Calculated properties

SrCaAu₄ [P6/mmm, no. 191] by r²SCAN -> average volume per atom 24 Å^3/atom
K₂AcUSe₄ [P2/m, no. 10] by r2SCAN+rVV10 -> effective DOS N_v (T = 300 K) 4.1e+19 cm^-3, splitting between the top valence band and the next same-spin band 0.09 eV, energy distance to the opposite-spin VBM 2.37 eV